{"formula": "aqueous-phase attack of the HF2⁻ ion that cleaves the Si–N bond of Si(NH2)2F-NHSiH3 (a cluster representing silicon nitride)", "case": "1 further explicit water, etchant at 1 mol/L, associative path", "xc": "ωB97M-V/C-PCM//B3LYP-D4", "remark": "this method missed its lab check; probably overstates the barrier, as another protonated group would leave first; with so few waters the separated reactants lie too high, so the etchant seems too reactive; ωB97M-V's Si-N barriers are far below those from measured etch rates", "Gibbs free energy barrier at 25 °C (largest rise from the reactants or any preceding minimum) [kJ/mol]": 47.4, "decadic logarithm of the Eyring–Polanyi rate per bond in s⁻¹ at 25 °C with etchant at 1 mol dm⁻³": 4.5}
{"formula": "bare Ge(100), with buckled dimers (p(2×2))", "case": "F atom (bonded to Ge of the surface; F-surface Ge 1.77 Å) of reacted XeF2 (split into Xe (with no bond to the surface) and 2 × F (on Ge)), coverage 0.78 per nm²", "xc": "r²SCAN on r²SCAN+rVV10 geometries", "remark": "other products may be lower", "ground-state QTAIM charge of F [e]": -0.72, "final-state Bader charge of F, including the core-hole charge [e]": 0.00, "core-hole-induced increase in the adsorbate's Bader electron count (overestimates CT)": 0.24}
{"formula": "bare Ru(0001)", "case": "reaction OMe* → O* + CH3* (ligand's decomposition on a metal; following MeOH → OMe* + H), 1.01 nm² cell", "xc": "r²SCAN+rVV10", "q_Bader of the reacting C atom at the TS [e]": 0.03, "q_Bader of the reacting O atom at the TS [e]": -0.88}
{"formula": "C2(ads) on Rh(111)", "xc": "RPBE//rev-vdW-DF2", "remark": "the same calculation in rev-vdW-DF2 missed its lab check", "formation energy ΔEf with respect to gaseous CH4 and H2 [eV]": 4.17}
{"formula": "solid Cu(C13H25N2)(C8H18Si2) (C13H25N2 has SMILES CC(=CC(C)=NCC(C)C)[N-]CC(C)C, C8H18Si2 has SMILES C[Si](C)(C)C#C[Si](C)(C)C)", "case": "molecular crystal, space group P-1, Z = 2 in the primitive cell", "xc": "rev-vdW-DF2", "remark": "this method missed its lab check on differences between like compounds; this functional's sublimation energies depend on the pseudopotentials", "static sublimation energy without vibrational contributions [kJ/mol]": 145.3, "ΔH_subl at T = 298 K [kJ/mol]": 141.6, "negative of the intermolecular contribution to the lattice energy (−U_inter) [kJ/mol]": 150.3, "conformational energy change from the in-crystal to the relaxed gas-phase geometry [kJ/mol]": -5.0}
{"formula": "O2 interstitial in amorphous Ga-Zn oxide with a cation ratio of Ga:Zn = 1:1", "case": "located by a void, where at net charge 0 it sits as triplet molecular O2, one end forming a 2.46 Å Zn–O bond and the other O free of metal bonds", "xc": "DD-PBE0", "remark": "a learned potential made the glass; not checked against measurements, and a related check on crystals missed; one site in one model", "effective correlation energy U [eV]": -0.24}
{"formula": "the gas-phase dissociative ionization e⁻ + SnOF → SnF⁺ + O + 2 e⁻", "xc": "r²SCAN-D4//ωB97X-D3(BJ)", "remark": "not checked against measurements", "thermodynamic threshold (T = 0 K) [eV]": 10.95}
{"formula": "HfCp2Cl2 adsorbed on bare β-Mo2N(001)", "case": "coverage 0.69 per nm², reacted: split into HfC10H10Cl (on Mo) and Cl (on Mo), 1 Hf-Cl bond opened", "xc": "rev-vdW-DF2", "remark": "the same calculation in r2SCAN+rVV10 missed its lab check; the surface is metastable, as it has a lower form; other products may be lower", "reactive chemisorption energy, gas-phase reference (negative = exothermic) [eV]": -2.47}
{"formula": "amorphous InGaZnO4 (cooled at 3 K/ps)", "case": "O atom (bonded to 3 In and 1 Ga; 3.05 Å from the defect) at an O vacancy (charge +2; the missing O was bonded to 1 In, 1 Ga and 1 Zn; nearest metals Zn at 2.2 Å, Ga at 2.5 Å, In at 2.7 Å, Ga at 3.2 Å and In at 3.4 Å)", "xc": "HSE06 on r²SCAN geometries", "remark": "such values missed their lab check; a learned potential made the glass", "NQCC C_Q for ¹⁷O [MHz]": -2.69}
{"formula": "aqueous cleavage of the Si-O bond of Si(OSi(OH)3)(OH)2-OSi(OH)3 (a cluster model of SiO2) by water", "case": "pure water, 3 explicit water molecules added, via the associative pathway", "xc": "LC-ωPBE-D3(BJ)/SMD//B3LYP-D4", "remark": "this method missed its lab check; the change with temperature is unreliable", "log10 of the Eyring rate constant per bond (s⁻¹) in pure water at 80 °C": -0.1, "log10 of the Eyring rate constant per bond (s⁻¹) in pure water at 160 °C": 0.4}
{"formula": "amorphous SiO2 with 4.1 OH per nm²", "case": "reaction O-[C2H6ClSi]* + MoCl5 → O-MoCl4* + [C2H6ClSi]Cl at a full inhibitor layer of dichlorodimethylsilane (bound by SiMe2Cl2 + H* → SiC2H6Cl* + HCl; 2.8 per nm²), 1.45 nm² cell", "xc": "optB88-vdW//r²SCAN+rVV10", "remark": "not checked against measurements; an unconfirmed saddle; one patch of a glass that a learned potential made; the slab has a lower form", "TS energy relative to separated reactants [eV]": 1.77, "transition-state energy relative to the adsorbed state [eV]": 2.45}
{"formula": "reaction CCC* → C2* + C* on Si-terminated ZrSi2(021) (axes c < a < b)", "xc": "harmonic transition-state theory on optB88-vdW//rev-vdW-DF2", "remark": "the same calculation in rev-vdW-DF2 missed its lab check on barriers; the surface itself rearranges", "log10 k_fwd (s⁻¹) at 200 °C": -0.6, "log10 k_fwd (s⁻¹) at 300 °C": 1.8, "log10 k_fwd (s⁻¹) at 400 °C": 3.5, "common logarithm of the rate constant of the back reaction in s⁻¹ per site, at 300 °C and unit coverages": 0.5}
{"formula": "fully strained (unrelaxed in-plane) epitaxial Cu layer on Pd(100)", "xc": "r²SCAN+rVV10", "remark": "this method missed its lab check on wetting; the slab's magnetism may be an artefact", "differential formation energy per atom of monolayer 1, unstrained bulk metal reference (wetting if negative) [eV]": -0.12, "ΔEf (ML 2) per atom vs. unstrained bulk metal [eV]": 0.00, "ΔEf (ML 3) per atom vs. unstrained bulk metal [eV]": 0.02, "formation energy of the first monolayer per unit area, from the bulk metal and the bare substrate [J m-2]": -0.26, "cohesive energy per atom of the first monolayer on the substrate, including film–substrate bonding, vs. free atoms (positive = bound) [eV]": 4.26, "energy per atom for the first ML to go subsurface, under the outermost substrate layer [eV]": -0.12}
{"formula": "fully strained (unrelaxed in-plane) epitaxial Zn layer on Rh(111)", "xc": "rev-vdW-DF2", "remark": "the same calculation in r2SCAN+rVV10 missed its lab check on wetting", "differential formation energy per atom of monolayer 1, unstrained bulk metal reference (wetting if negative) [eV]": -0.84, "ΔEf (ML 2) per atom vs. unstrained bulk metal [eV]": -0.10, "ΔEf (ML 3) per atom vs. unstrained bulk metal [eV]": -0.03, "formation energy of the first monolayer per unit area, from the bulk metal and the bare substrate [J m-2]": -2.14, "cohesive energy per atom of the first monolayer on the substrate, including film–substrate bonding, vs. free atoms (positive = bound) [eV]": 1.94, "energy per atom for the first ML to go subsurface, under the outermost substrate layer [eV]": 0.27}
{"formula": "ligand-exchange channel of the gas-phase TaI5 + SiH3N(CH3)2 reaction leading to Ta(N(CH3)2)I4 + SiH3I", "xc": "transition-state theory with Eckart tunneling on r²SCAN-D4//ωB97X-D3(BJ)", "remark": "not checked against measurements", "log₁₀ of the rate coefficient in cm³ molecule⁻¹ s⁻¹ at 100 °C in the high-pressure limit": -24.4, "log₁₀ of the rate coefficient in cm³ molecule⁻¹ s⁻¹ at 200 °C in the high-pressure limit": -22.7, "log₁₀ of the rate coefficient in cm³ molecule⁻¹ s⁻¹ at 300 °C in the high-pressure limit": -21.6, "log₁₀ of the rate coefficient in cm³ molecule⁻¹ s⁻¹ at 400 °C in the high-pressure limit": -20.8}
{"formula": "amorphous mixed oxide of indium, gallium and zinc in the atomic proportions 2:1:2", "case": "O atom (bonded to 2 Ga and 1 Zn; 2.86 Å from the defect) at an O vacancy holding one H (charge -1; as H on metal; the missing O was bonded to 1 In, 1 Ga and 2 Zn; nearest metals Ga at 1.5 Å, In at 1.9 Å, Zn at 2.2 Å, In at 3.0 Å and In at 3.6 Å)", "xc": "DFT-r2SCAN", "remark": "such values missed their lab check; a learned potential made the glass; metals trap two of the electrons, and in HSE06 such forms are almost never as stable as charge +1", "NQCC C_Q for ¹⁷O [MHz]": 5.35, "electric-field-gradient (EFG) asymmetry η": 0.36}
{"formula": "step NbCl2* + H* → NbCl* + HCl* on NbSi2(10-12) with Si termination", "xc": "harmonic transition-state theory on RPBE//rev-vdW-DF2", "common logarithm of the rate constant of the back reaction in s⁻¹ per site, at 300 °C and unit coverages": 9.6}
{"formula": "polar Pca2₁ phase of Hf0.5Zr0.5O2 with 12.5 cat.% Sc and 12.5 cat.% Ta", "case": "zero stress, one Hf12Zr12Sc4Ta4O64 special quasirandom structure (SQS)", "xc": "r²SCAN+rVV10", "average volume per cation [Å3]": 33.02, "mean polar shift of the anions from ideal fluorite positions [angstrom]": 0.286}
{"formula": "bixbyite In2O3", "sg": "Ia-3", "case": "interstitial As, charge +3", "xc": "PBEsol (partly with r²SCAN force constants) + T-matrix", "remark": "not checked against measurements; the defect's scattering is probably a little low; a weak resonance can come from the cell's size; rough, as an atom is too loosely held to be harmonic", "resonance frequency for phonon scattering [THz]": 0.80}
{"formula": "TiO2:Gd (rutile, 2 Gd_Ti + 1 V_O in 12 f.u.)", "case": "stress-free P1 cell, most stable atomic arrangement found, axes from the ideal rutile unit cell (a ≤ b)", "xc": "r²SCAN+rVV10", "remark": "this method missed its lab check; the rutile cell is partly reconstructed; the rutile cell can't hold a distortion that may lower it; the cell is polar, so this may be a frozen ferroelectric's response; undoped rutile TiO2 comes out much too soft", "frequency of the soft mode polarized along a [cm^-1]": 248, "frequency of the soft mode polarized along b [cm^-1]": 49, "wavenumber of the soft transverse optical phonon polarised along c [cm^-1]": 49, "ratio of the soft-mode dielectric strength to the ionic permittivity along a": 0.11, "soft-mode fraction of the ionic dielectric constant along b": 0.17, "fractional soft-mode contribution to ε_ion along c": 0.15}
{"formula": "gas-phase reaction SiHBr3 → SiBr2 + HBr", "xc": "r²SCAN+rVV10//PBE0-D3(BJ)", "remark": "not checked against measurements", "heat of reaction, ΔH, at 298 K [kJ/mol]": 230.0}
{"formula": "Ti5Si3 (pentatitanium trisilicide)", "sg": "P63/mcm, #193", "case": "Si-rich by 0.2 at.%", "xc": "PBEsol + dilute-defect thermodynamics", "remark": "the same calculation in r2SCAN missed its lab check on diffusion in compounds; a lower path may exist", "Q_eff ∥ c (300 °C, Si antisite-vacancy pair, formation + migration) [eV]": 4.63}
{"formula": "Ga DB (As_2O back-bonded) near Al2O3/GaAs(001) with Ga termination", "case": "0.7 Å beneath interface 1 in GaAs, upper cation-terminated (001) GaAs–Al2O3 interface", "xc": "DFT-HSE06", "remark": "one site in one model; this method failed its lab check on Si and SiC", "energy of the +1/-1 transition level relative to the valence-band edge of GaAs [eV]": 1.13, "E_CBM(GaAs) − ε(+1/-1) [eV]": 0.12, "E(+1/-1) − EV, with EV of amorphous Al2O3 [eV]": 3.89, "separation between the amorphous Al2O3 conduction-band edge and the +1/-1 trap level, EC − Et [eV]": 1.55}
{"formula": "second transition state in the aqueous cleavage of the Si-N bond of Si(NH2)3-NHSiH3 (a cluster model of silicon nitride) by F⁻", "case": "3 further explicit waters, etchant at 1 mol/L, associative path; at this point: H transfer", "xc": "B3LYP-D4/C-PCM", "Si–N_LG distance (LG: leaving group) [angstrom]": 1.984, "imaginary frequency (absolute value) [cm^-1]": 760}